Simulation summary

Ir(111)-(2×2) with 0.25 ML of O in fcc sites, surface Ir atom (bonded to H and 12 Ir; 3.5 Å below the adsorbate-free surface's top heavy atom) beside reacted Ta(NMe2)5 (split into C10H28N5Ta (on Ir and O) and 2 × H (on Ir)), adsorbed at an areal density of 0.98/nm²; RPBE ΔSCF on r²SCAN+rVV10 geometries (remark: its lab check passed, but had no case like this; other products may be lower); core-level Ir 4f7/2 binding energy (from the Fermi level, calibrated to one measured line): 60.79 eV; core-level Ir 4f7/2 binding-energy shift (relative to the substrate's own line): -0.02 eV